Calculated properties

We ran Tersoff (force field) on ordered Si₀.₅Ge₀.₅ (space group P6₃mc) (strained +4.5% in shear between [112̄0] and [11̄00]) and found that its strain energy per atom is 7.451 meV/atom and its shear stress component is 2.476 GPa.
When rutile GeO₂ (space group P4₂/mnm) ((100) biaxial strain, ε = +1%) is calculated with revPBE+D3(BJ), the strain energy per atom is 2.111 meV/atom and the mean in-plane normal stress in the tension-positive convention is 3.640 GPa.
When ordered HgS₀.₅Se₀.₅ (space group P4̄m2) (uniaxial strain ε = +0.5% along [001]) is calculated with Stillinger-Weber (force field), the strain energy per atom is 0.091 meV/atom and the applied uniaxial stress (σ > 0 for tension) is 0.220 GPa.
We ran GGA-PBEsol on MgCdSSe (space group Pmm2) ((001) biaxial strain, ε = -2%) and found that its strain energy per atom is 2.967 meV/atom and its mean in-plane normal stress in the tension-positive convention is -0.958 GPa.
We ran r²SCAN on a two-dimensional structure of HfSeTe (+3% in-plane biaxial strain) (remark: doubtful) and found that its strain energy per atom is 18.37 meV/atom.
When Lu₂Zn₁₇ (space group R3̄m) (biaxially strained by +2.4% in the (0001) plane, cell otherwise fixed) is calculated with PET-OMAD-S (machine-learned potential), the strain energy per atom is 10.83 meV/atom and the mean in-plane normal stress in the tension-positive convention is 4.533 GPa.
We ran rigid-ion Morse (force field) on Ba₂TiSnO₆ (space group P4/mmm) ((001) biaxial strain, ε = +3%) and found that its strain energy per atom is 17.50 meV/atom and its mean in-plane normal stress in the tension-positive convention is 6.613 GPa.
We ran GGA-PBE on ferroelectric LiNbO₃ (space group R3c) (uniaxial strain ε = +2.4% along [112̄0]) and found that its strain energy per atom is 2.763 meV/atom and its applied uniaxial stress (σ > 0 for tension) is 3.340 GPa.
When Ga2PAs (space group P3m1) (-1% biaxial strain in the (10-10) plane) is calculated with r2SCAN+D3(BJ), the strain energy per atom is 2.648 meV/atom and the mean in-plane normal stress in the tension-positive convention is -1.965 GPa.
When AgInCr₂O₈ (space group I4̄) ((001) biaxial strain, ε = +1.6%) is calculated with GGA-PBE (remark: doubtful), the strain energy per atom is 2.066 meV/atom and the mean in-plane normal stress in the tension-positive convention is 1.784 GPa.
We ran PET-MAD-S 1.6 (machine-learned potential) on In₂GaAl₃N₆ (space group Cm) ((001) biaxial strain, ε = +0.75%) and found that its strain energy per atom is 1.431 meV/atom and its mean in-plane normal stress in the tension-positive convention is 2.465 GPa.
We ran PET-MAD-S 1.6 (machine-learned potential) on a two-dimensional structure of ordered Sn₀.₅Ge₀.₅Te (+1% in-plane biaxial strain) (remark: doubtful: it relaxed to a cell whose proportions differ from the given one's by over 8%) and found that its strain energy per atom is 1.303 meV/atom and its avg. in-plane σ2D (tension > 0) is 0.402 N/m.